Calculations on an As atom occupying a Ga lattice site (As$_{Ga}$) in GaInZnO$_{4}$ (space group R3m) (ordered structure, charge state +2, phonon-carrier scattering neglected, directionally averaged) with HSE06 (partly with r²SCAN force constants) + T-matrix and Boltzmann transport (remark: the same calculation in r2SCAN missed its lab check on dopants that give free carriers; the defect's scattering is probably a little low; the real, disordered material conducts heat much less well) yield a threshold defect concentration (lowering the lattice thermal conductivity at 300 K by 10%) of 9.3e+19 cm⁻³.

With r²SCAN + T-matrix and Boltzmann transport, we obtain for a Si atom occupying a N lattice site (Si$_{N}$) in cubic BN (charge state +2, 3 unpaired electrons, free-carrier scattering neglected) (remark: this method missed its lab check on dopants that give free carriers; the defect's scattering is probably a little low; leaves out scattering by the defect's spin or reorientation) a threshold defect concentration (lowering the lattice thermal conductivity at 300 K by 10%) of 5.1e+18 cm⁻³ and a threshold defect concentration (lowering the lattice thermal conductivity at 300 K by 50%) of 9.8e+19 cm⁻³.

With PBEsol (partly with r²SCAN force constants) + T-matrix and Boltzmann transport, we obtain for a Ni interstitial (Ni$_{i}$) in Ge (zero net charge) (remark: the same calculation in r2SCAN missed its lab check; the host's gap nearly or wholly closes in this functional; rough, as an atom is too loosely held to be harmonic; sensitive to a small gap between the defect's levels) a threshold defect concentration (lowering the lattice thermal conductivity at 300 K by 10%) of 1.8e+19 cm⁻³ and a threshold defect concentration (lowering the lattice thermal conductivity at 300 K by 50%) of 3.9e+20 cm⁻³.

With PBEsol (partly with r²SCAN force constants) + T-matrix and Boltzmann transport, we obtain for a F interstitial (F$_{i}$) in InP (q = -1, without phonon-carrier scattering) (remark: the same calculation in r2SCAN missed its lab check on dopants that give free carriers; the defect's scattering is probably a little low) a threshold defect concentration (lowering the lattice thermal conductivity at 300 K by 10%) of 1.1e+19 cm⁻³ and a threshold defect concentration (lowering the lattice thermal conductivity at 300 K by 50%) of 1.6e+20 cm⁻³.